Simulation summary

| Compound | Symmetry | System | Method | Remark | Energy of substitution [eV] |
|---|---|---|---|---|---|
| Co$_{2}$AlSi$_{2}$ | P$\bar{3}$m1, #164 | cobalt-site silver, 1/12 substitution | rMS-RPBEl | doubtful: it includes the strain energy of another functional's geometry | 2.4 |